At the PBEsol at r²SCAN's lattice level, N substituting for O complexed with C substituting for Si in α-quartz silica (charge 0, C1 symmetry, local vibrational mode: the highest of 4, in a phonon gap) (remark: its lab check passed, but had no case like this) shows a harmonic wavenumber ν̃ of 972 cm⁻¹.
At the RPBE at r²SCAN's lattice level, the C interstitial in silicon (Si) (charge 0, C2v symmetry, local vibrational mode: the 2nd highest of 2, mainly a stretch of Si-C) shows a harmonic frequency calculated in the 64-atom host supercell with one k-point of 903 cm⁻¹.
At the RPBE at r²SCAN's lattice level, the H interstitial in sinoite (disilicon dinitride oxide) (charge -1, C1 symmetry, local vibrational mode: the 2nd highest of 2, a bend or wag of H across its bond to Si) (remark: may lie within the host's longitudinal optical band) shows a harmonic wavenumber ν̃ of 1249 cm⁻¹.
At the r²SCAN+rVV10 level, the band of the O-H stretch of hydrogen-bonded OH2 bonded to Al (the 3rd highest in wavenumber of 6 such; one mode per cell) on OH/H2O-terminated AlN(0001) (3:1 ratio, all surface Al atoms capped) (in-plane cell area of 1.0 nm²) (remark: the slab has an unscreened polarization field; noisy force constants) shows a band position (harmonic approximation) of 2970 cm⁻¹ and a harmonic frequency of the deuterated isotopologue (D replacing H) of 2168 cm⁻¹.
According to r²SCAN+rVV10, the band of the Si-N stretch of NH2 bonded to Si (mixed with the motion of the slab's own bonds; 2 modes per cell) at the reacting site before the step N-H* + SiMe2(NMe2)2 → N-SiMe2(NMe2)* + HNMe2 on β-Si3N4(0001) with 6.0 NH2 and 6.0 NH per nm² (1.5 nm² cell) (remark: such values missed their lab check in r2SCAN+rVV10) has an intensity-weighted mean harmonic frequency of 837 cm⁻¹ and a harmonic frequency of the deuterated isotopologue (D replacing H) of 795 cm⁻¹.
According to DFT (r2SCAN), the H interstitial complexed with Li substituting for Zn in zinc oxide (ZnO) (charge 0, C3v symmetry, local vibrational mode: the 2nd highest of 5, a bend or wag of H across its bond to O, 2-fold degenerate) has a harmonic wavenumber ν̃ of 690 cm⁻¹ and a vibrational frequency in the harmonic approximation with lithium-6 rather than lithium-7 in the defect centre of 699 cm⁻¹.
At the rev-vdW-DF2 level, the band of the rock of CH3 bonded to C (mixed with the C-C stretch of CH3 bonded to C; the lower in wavenumber of 2 such; one mode per cell) at the reacting site after the step OH* + EtSH → SEt* + H2O on hydroxylated monoclinic HfO2(-111) with terminal and bridging OH densities of 2.3 and 2.3 nm⁻² respectively (in-plane cell area of 1.3 nm²) (remark: such values missed their lab check in r2SCAN+rVV10; the product may have lower forms) shows a band position (harmonic approximation) of 958 cm⁻¹.
According to PBEsol at r²SCAN's lattice, the H interstitial complexed with a missing Si atom in 4H-silicon carbide (#186) (4H polytype, charge -2, C1 but nearly Cs symmetry, local vibrational mode: the highest of 3, mainly a stretch of C-H) has a harmonic wavenumber ν̃ of 2826 cm⁻¹.
At the rev-vdW-DF2 level, the band of the rock of CH3 bonded to C (the 2nd highest in wavenumber of 3 such; 2 modes per cell) at the reacting site after the step AsH2C(CH3)3(g) → AsHC(CH3)3* + H* (at two bonded surface atoms (bare Al and bare As)) on clean AlAs(110) (in-plane cell area of 1.4 nm²) (remark: the product may have lower forms) shows an intensity-weighted mean harmonic frequency of 1006 cm⁻¹.
At the HSE06 at r²SCAN's lattice level, Cl substituting for O complexed with C substituting for Al in alpha-alumina (#167) (charge +2, C1 symmetry, local vibrational mode: the 3rd highest of 3, mostly of atoms other than the defect's C) (remark: its lab check passed, but had no case like this) shows a harmonic wavenumber ν̃ of 1103 cm⁻¹.